We ran PBEsol ΔSCF on r²SCAN+rVV10 geometries on a Pt atom (in C8H13Pt; bonded to 4 C, and to 4 W of the surface) of reacted Pt(MeCp)Me3 (split into C8H13Pt (on W) and CH3 (on W)) on bare W(110) (coverage 0.88 per nm²) (remark: not checked against measurements; other products may be lower; less sure for a transition metal in a compound) and found that its core-level Pt 4f7/2 binding-energy shift (relative to Pt bonded to 8 C in gaseous Pt(MeCp)Me3, after adding the adsorbate-free surface's work function) is -1.42 eV.
When the reaction Pd(CO)* + 2 Cl* → Pd vacancy + PdCl2(CO)(g) at a top Pd atom (originally bonded to 4 Cl) on α-PdCl2 (110) (surface area of 1.55 nm² per cell) is calculated with RPBE//r²SCAN+rVV10 (remark: not checked against measurements), the energy required for desorption of the etch product is 1.05 eV.
When Se_N in AlN (lowest formation energy configuration for each q) is calculated with hybrid DFT (HSE06) (remark: not checked against measurements), the (0/+) donor level above the valence band is 5.20 eV, the dε(+1/0)/dP, referenced to the VBM is 15 meV/GPa and the pressure derivative of the (+1/0) level depth below the conduction-band minimum is 29 meV/GPa.
We ran r²SCAN molecular dynamics on one impact of a neutral 5 eV Cl atom on bare Mo(110) (incident along the normal, aimed at a point 0.1 Å from the highest Mo atom, on a line that passes 0.10 Å from Mo at the top and 1.47 Å from Mo 2.1 Å below the top, slab at 0 K, depths below the host's highest atom, negative above it) (remark: one trajectory, not a mean) and found that its potential energy gained by the system at time 1.3 fs is -2.00 eV, its potential energy gained by the system at time 11.2 fs is -3.07 eV, its potential energy gained by the system at time 20.5 fs is -3.60 eV, its potential energy gained by the system at time 31.4 fs is 3.48 eV, its potential energy gained by the system at time 37.1 fs is 0.09 eV and its potential energy gained by the system at time 53.1 fs is -1.47 eV.
When the gas-phase reaction SeH(NHMe) → Se + MeNH2 is calculated with PBE0-D3(BJ), the magnitude of the imaginary vibrational frequency at the first-order saddle point is 1532 cm^-1, the TS Se-H bond distance (cleaving bond) is 1.572 Å, the TS Se-N bond distance (cleaving bond) is 1.990 Å and the d_TS(N-H), forming bond is 1.411 Å.
We ran DFT (r2SCAN) on fluorine incorporated in place of oxygen in an amorphous oxide of In, Ga and Zn in the atomic ratio 1:2:1 (O site, d(Ga–O) = 1.82, 1.85, 2.09 Å in the defect-free cell, E_F = E_CBM, chemical potentials from ½F2 and ½O2) (remark: a learned potential made the glass; not checked against measurements; one site in one model) and found that its charged-state formation energy (q = +1) is -0.71 eV.
In experiments on Ru (hcp, P63/mmc), the work function is 5.4 eV (single crystal, (0001) face). When a (0001)-oriented hexagonal Ru surface (space group P63/mmc, #194) (assuming the surface does not reconstruct) is calculated with r²SCAN+rVV10 on rescaled PBEsol geometries (remark: not checked against measurements), the work function Φ is 5.11 eV.
When the oxidative addition reaction RhCl(PF3)2 + HCl → RhHCl2(PF3)2 in the gas phase is calculated with CCSD(T)//ωB97X-D3(BJ) (remark: the same calculation in ωB97M-V missed its lab check on transition metals' reaction enthalpies), the ΔH of reaction at 298 K is -53.6 kJ mol⁻¹.
We ran HSE06-D3(BJ)//r²SCAN+rVV10 on a neutral Sn atom on Si's site in H-covered Si(111) (1.15 nm² cell) (remark: r2SCAN+rVV10 missed its lab check) and found that its segregation energy from the eighth atomic layer to the top atomic layer (negative if favourable) is 0.13 eV, its segregation energy from the eighth atomic layer to the second atomic layer (negative if favourable) is 0.00 eV, its segregation energy from the eighth atomic layer to the third atomic layer (negative if favourable) is -0.08 eV and its segregation energy from the eighth atomic layer to the fourth atomic layer (negative if favourable) is -0.01 eV.
When an O atom (bonded to 3 In; 3.70 Å from the defect) at interstitial H (charge -1; as H on metal; nearest metals Ga at 1.6 Å, In at 2.6 Å, Zn at 2.7 Å, In at 3.4 Å and Ga at 3.6 Å) in reduced-density amorphous InGaZnO4 (ρ = 4.75 g cm⁻³) is calculated with DFT (r2SCAN) (remark: not checked against measurements; a learned potential made the glass; usually not the lowest form at this charge; without the cell's charged background, about 0.2 eV higher per unit of positive charge; with the core hole its sign may differ), the O 1s binding energy shift in the initial-state approximation, relative to the O mean in the pristine film is -0.29 eV and the ΔE_B(O 1s, initial state) with respect to the same site in the defect-free cell is -0.16 eV.
When Mg_Si in α-Si3N4 (space group P31c, #159) (Wyckoff position 6c, coordinated by 4 N at an average distance of 1.73 Å) is calculated with hybrid DFT (HSE06) (remark: the host's gap may be too narrow), the (2-/-) double acceptor level above the valence band is 1.50 eV and the (2-/-) double acceptor level below the conduction band is 4.63 eV.
When the gas-phase ion-pair formation e⁻ + RhCp(CO)2 → Rh(CO)2⁺ + Cp⁻ + e⁻ is calculated with ωB97M-V//ωB97X-D3(BJ) (remark: not checked against measurements; a ground state's spin is unsure), the 0 K thermochemical threshold energy is 9.61 eV.
We ran ωB97X-D3(BJ) on gaseous SnCl3(NH2)⁺ (doublet, cation of: amidotrichlorotin) and found that its tin–chlorine distance (centre to ligand) is 2.241 Å, its distance between the tin and nitrogen atoms is 2.201 Å, its smallest Cl–Sn–Cl valence angle is 117 deg, its maximum bond angle θ(Cl-Sn-Cl) is 118 deg, its minimum Cl-Sn-N angle is 99 deg and its maximum bond angle θ(Cl-Sn-N) is 100 deg.
When a free-standing 0.84 nm thick (001) film of NiSi (space group Pnma) (12 atomic layers, both faces Si-terminated and cut 0.59 Å above the next Ni layer, 300 K, current along [010], by projection on atomic spheres) is calculated with DFT (r2SCAN) (remark: a slightly lower magnetic state may exist), the fraction of the ballistic conductance carried by layer 1 from the top (Si) is 6.0 %, the fraction of the ballistic conductance carried by layer 2 from the top (Ni) is 14.6 %, the fraction of the ballistic conductance carried by layer 3 from the top (Ni) is 11.4 %, the fraction of the ballistic conductance carried by layer 4 from the top (Si) is 3.1 %, the fraction of the ballistic conductance carried by layer 5 from the top (Si) is 2.7 % and the fraction of the ballistic conductance carried by layer 6 from the top (Ni) is 12.2 %.
We ran B3LYP-D4/C-PCM on acid-mediated (H3O⁺) hydrolytic scission of the Si–O bond in aqueous Si(OH)3-OAl(OH)2(H2O) (a molecular model of aluminum silicate) (extra explicit waters: 3, etchant: 1 M, mechanism: associative) (remark: this method missed its lab check; the metal has fewer neighbors than in many solids, so may react far more easily than its film; the metal may hold too few waters; forms with a further bridge, which can be much lower, were left out) and found that its free energy rise between the two structures that determine the ωB97M-V barrier (25 °C) is 99.7 kJ mol⁻¹.
When an O atom (bonded to 1 In, 1 Ga and 1 Zn at 1.82 to 2.17 Å) in amorphous oxide with a metal composition of In:Ga:Zn = 2:2:1 (defect-free, melt-quenched sample 6) is calculated with r²SCAN with semicore states (remark: such values missed their lab check; a learned potential made the glass), the ¹⁷O quadrupole coupling constant (C_Q) is 4.51 MHz.
We ran RPBE on the Σ19 (116)[1-10] symmetric tilt grain boundary in CsCl-type NiAl (remark: not checked against measurements) and found that its grain-boundary energy, γ_GB is 0.944 J m⁻².
We ran r²SCAN-D4/SMD//B3LYP-D4 on the splitting of the silicon–hydrogen bond of SiH(SiH3)2–H (a cluster mimicking silicon) by the F⁻ anion in water (1 further explicit water, etchant at 1 mol/L, associative path) (remark: this method missed its lab check; the change with temperature is unreliable; with so few waters the separated reactants lie too high, so the etchant seems too reactive) and found that its lg(k/s⁻¹) per bond from Eyring theory at 80 °C and c(etchant) = 1 mol/L is 2.2.
We ran hybrid DFT (HSE06) on Ca_i in polar orthorhombic HfO2 (space group Pca21, #29) (in the most stable geometry along its diffusion pathway) (remark: depends on the cell's size; a rival form or path lies close; not checked against measurements) and found that its relaxation volume in charge state +2 with the Fermi level at the valence band maximum is 20.6 Å^3 and its relaxation volume ΔV_rel of the +2 charge state, Fermi energy at the conduction band edge is 23.5 Å^3.
We ran r²SCAN-D4//ωB97X-D3(BJ) on dissociative electron capture by gaseous TiHF2 to give TiF2⁻ and atomic hydrogen (remark: not checked against measurements) and found that its 0 K thermochemical threshold energy is 1.93 eV.
We ran rev-vdW-DF2 on NH2NH adsorbed on Rh(111) precovered with 6.0 Cl per nm² (1.01 nm² cell) (remark: this method missed its lab check on clean surfaces) and found that its ΔE_form (ref. NH3(g) and H2(g)) is 0.72 eV and its shift in adsorption energy vs. the clean surface (positive if weaker) is 0.27 eV.
We ran r²SCAN+rVV10 on the reaction Mo(CO)6 → Mo(CO)5* + CO at a full inhibitor layer of butanoic acid (bound by nPrCOOH + OH* → C4H7O2* + H2O; 3.4 per nm²), less one molecule per cell, on amorphous SiO2 with 4.1 OH/nm² (A = 1.45 nm² per cell) (remark: not checked against measurements; one patch of a glass that a learned potential made; the slab has a lower form) and found that its transition-state energy relative to the separated reactants is 0.60 eV, its reaction barrier from the adsorbed state is 1.30 eV, its inhibitor-induced shift in transition-state energy (inhibited minus uninhibited surface, each at its best site) is 0.23 eV, its energy of the adsorbed products relative to the separated reactants is 0.05 eV and its overall reaction energy, separated reactants to separated products is 0.19 eV.
When SiMe3(NHSiMe3) adsorbed on bare monoclinic ZrO2(-111) (coverage 0.75 per nm², intact) is calculated with r²SCAN+rVV10 (remark: at best metastable, as a reacted form is lower in r2SCAN+rVV10), the shortest interfacial N-Zr bond, adsorbate N to substrate Zr is 2.63 Å, the shortest N-H···O hydrogen bond length, from adsorbate H to acceptor O is 2.05 Å, the maximum change in Si–N bond length upon adsorption is 0.054 Å, the maximum change in N–H bond length upon adsorption is 0.017 Å and the maximum change in Si–C bond length upon adsorption is 0.015 Å.
We ran HSE06-D3(BJ)//r²SCAN+rVV10 on the reaction H2(g) + Cl* → H* + HCl(g) (exchange with a surface group; the two bonds swap partners) at a surface Si atom on otherwise H-covered 4H-SiC(0001) (neighbouring Si atom carrying H, lateral cell area 0.98 nm²) (remark: not checked against measurements) and found that its energy barrier measured from the adsorbed state is 2.58 eV, its transition-state energy relative to the separated reactants is 2.52 eV and its activation energy of the reverse reaction starting from the adsorbed products is 1.70 eV.
When the Ge(GeH3)2(OH)-SiH3 + HO2⁻ reaction in aqueous solution (Ge–Si bond oxidation, SiGe cluster model) (with 3 extra water molecules treated explicitly, 1 mol L⁻¹ etchant, oxidation via a multistep mechanism) is calculated with PBE0-D3(BJ)/SMD//B3LYP-D4 (remark: this method missed its lab check), the complexation free energy at 25 °C (reactant complex minus separated reactants) is 3.2 kJ mol⁻¹, the activation free energy from the separated reactants to the first transition state (Si–O bond formation) at 25 °C is 27.8 kJ mol⁻¹, the IM1 Gibbs energy minus the sum of the isolated reactant Gibbs energies (bond unbroken, T = 25 °C) is 8.1 kJ mol⁻¹, the Gibbs energy of the second reaction intermediate referenced to the infinitely separated reactants (after bond scission, with no group in its place, 25 °C) is 5.7 kJ mol⁻¹, the Gibbs energy of the third transition state relative to the separated reactants (Ge-O forms and O-O breaks, 25 °C) is 25.4 kJ/mol and the G_rel of the product complex (25 °C, reference: infinitely separated reactants) is -426.6 kJ mol⁻¹.
When a Zn atom (bonded to 4 O; 3.20 Å from the defect) at interstitial H (charge -1; as H on metal; nearest metals Zn at 1.6 Å, In at 1.9 Å, Zn at 2.7 Å, Zn at 2.8 Å and Zn at 2.8 Å) in amorphous In-Zn oxide (In:Zn = 1:2) is calculated with LAK on r²SCAN geometries (remark: such values missed their lab check; a learned potential made the glass; the structure isn't a minimum in HSE06; usually not the lowest form at this charge), the C_Q(⁶⁷Zn) is -20.0 MHz.
We ran ωB97M-V//ωB97X-D3(BJ) on gaseous TiF2(NH3)⁻ (anion of: amminedifluorotitanium) (remark: spin-contaminated) and found that its spin multiplicity of the ground state is 2.
We ran r²SCAN+rVV10//rev-vdW-DF2 on the reaction cyclo[CCCCHCH]* → CCHCHCC* on Sc/Si-terminated ScSi(010) (axes c < a < b) (remark: the same calculation in rev-vdW-DF2 missed its lab check) and found that its barrier height from the adsorbed reactant to the transition state is 1.15 eV.
When the gas-phase dissociative electron attachment e⁻ + SbMe2(SMe) → SbMe(SMe)⁻ + CH3 is calculated with B2GP-PLYP-D3(BJ)//ωB97X-D3(BJ) (remark: not checked against measurements), the 0 K thermochemical threshold energy is 1.08 eV.
When lanthanum-doped tetragonal Hf0.75Zr0.25O2 (space group P42/nmc) with La on 6.25% of its cation sites and compensating vacancies on 1.56% of its O sites (unstressed, disorder represented by a single Hf23Zr7La2O63 quasirandom cell) is calculated with r²SCAN+rVV10 (remark: the tetragonal cell is distorted, and is tetragonal only on average; the atoms moved further after the cell was relaxed, which leaves some stress), the V/N_cation is 33.85 Å^3.
We ran binary-encounter-Bethe (BEB) theory on Hartree-Fock orbitals with an ωB97M-V threshold on gaseous TeCl(NMe2) (name: chloro(dimethylamido)tellurium) (remark: not checked against measurements) and found that its electron collisional ionisation rate coefficient in a Maxwellian plasma with kT_e = 2 eV is 7e-16 m³/s, its electron collisional ionisation rate coefficient in a Maxwellian plasma with kT_e = 3 eV is 4.5e-15 m³/s, its electron collisional ionisation rate coefficient in a Maxwellian plasma with kT_e = 5 eV is 2.5e-14 m³/s and its electron collisional ionisation rate coefficient in a Maxwellian plasma with kT_e = 10 eV is 1.2e-13 m³/s.
When C on N's site in free-standing monolayer h-BN is calculated with r²SCAN+rVV10 (remark: the carrier is lower when delocalised; the conduction band edge is a weakly bound state; such values missed their lab check), the (0/+) donor level below the conduction band is 5.86 eV.